Computed values

MgTiTa₂O₈ in P2, substitutional ruthenium on the tantalum site (Ru_Ta) (6-fold site), 1 in 4 by PBEsol -> substitution energy 7.43 eV
YB₂C₂ (101) surface in P4/mbm, 7.3 Å film by r2SCAN -> density of states within about 0.2 eV of the Fermi level 0.236 states/eV per atom
Hf3ZrO8 in P1 by PBE -> mean distance from Zr to its 7 nearest neighbours 2.171 Å
In₃AsSb₂ (112̄0) surface in P3̄m1, 8.2 Å film by PBEsol -> work function 4.64 eV
MgZn₄Te₅ in Cm, neutral tellurium vacancy defect (v_Te) (site 4 of 5), 30-atom cell by r2SCAN -> mean outward shift of the defect site's first shell of neighbours -0.029 Å, largest shift of a host atom 1.192 Å
KCuMnS₂ in I4̄m2 by PBEsol -> shear modulus (Hill average) 19.78 GPa, Young's modulus (Hill average) 50.88 GPa, elastic constant C11 92.90 GPa, elastic constant C12 20.99 GPa, elastic constant C13 20.39 GPa, elastic constant C33 56.71 GPa
Ga₂SeS (110) surface in Pmn2₁, 10.4 Å film by PBEsol+D3(BJ) -> electron affinity 4.16 eV
Ba-I by LDA (VWN) -> calculated band gap 0.00 eV [experimental value: band gap = 0 eV (bcc, a metal, no gap)]
Si3Ge2Sn in Imm2, (100) surface, 6.0 Å film, hydrogen-capped by PBEsol -> ionization potential 4.51 eV
GdEuO₂ (112̄0) surface in R3m, 7.7 Å film by PBE -> calculated band gap 0.22 eV
Mo₂SeTe₃ in Pmn2₁ by rev-vdW-DF2 -> mean electron effective mass 0.54 electron masses
VCl₃ in R3̄, 2D sheet, 2 layers by r2SCAN+rVV10 -> electron affinity 6.04 eV
Sn₅Ge₃Si₂ in Cm, substitutional antimony on the tin site (Sb_Sn) (next to 4 Sn), 1 in 15 by SCAN (remark: doubtful) -> density of states within about 0.4 eV of the Fermi level 0.152 states/eV per atom
LiAgF₄ (001) surface in P2₁/c, 8.1 Å film by HSE06@PBE -> electron affinity 7.36 eV
InAlN₂ (110) surface in I4̄2d, 5.0 Å film by LDA -> ionization potential 5.35 eV
SrH2 in Fm-3m, (110) surface, 10.4 Å film by PET-OMAD-S (machine-learned potential) -> surface energy 0.56 J/m²
CsSrBr₃ in Pnma by PBEsol -> formation energy -2.15 eV per atom
MnVC₂ in P6̄m2 by PBEsol -> density of states within about 0.4 eV of the Fermi level 0.436 states/eV per atom
HfSnSe₄ in C2/m by PET-OMAD-S (machine-learned potential) (remark: doubtful: it includes the strain energy of another functional's geometry) -> formation energy -0.79 eV per atom
TiGeSi (001) surface in C2/c, 10.8 Å film by r2SCAN -> work function 3.85 eV
Pt₄Ni₄Ge₃Si₅ in Pm, substitutional gallium on the platinum site (Ga_Pt) (site 2 of 4), 12.5% Ga by PBEsol -> lattice constant a 5.317 Å, lattice constant b 3.572 Å, lattice constant c 11.80 Å, mean distance from the doped site to its 10 nearest neighbours 2.710 Å, change in volume per atom 0.945 %
HfTi4Se10 in P-3m1, neutral Se vacancy (site 4 of 5), 45-atom cell by PBE+D3(BJ) -> mean outward shift of the defect site's first shell of neighbours 0.294 Å, largest shift of a host atom 0.327 Å
NiSi, (001) film, about 14 Å thick, with Pt for the outermost Ni by r2SCAN -> work function 4.75 eV
MnFeTe₂ (112̄0) surface in P3̄m1, 6.1 Å film by PBEsol -> work function 4.43 eV